Simulation summary

1. the (11-26)[1-100] symmetric tilt grain boundary in hcp Zr: r2SCAN (remark: r2SCAN puts another bulk phase lower; a lower structure may exist; may depend on the cell's size) shortest Zr-Zr distance 2.87 Å